DFT results

r2SCAN+rVV10 run on Cl adsorbed on clean Pt(111), coverage 7.5 nm⁻², removal of one surface atom as PtCl(g), periodic surface cell, 0.80 nm² in area (remark: not checked against measurements; an upper bound) finished: removal energy of the most easily removed site found, with surface species providing any ligands = 5.52 eV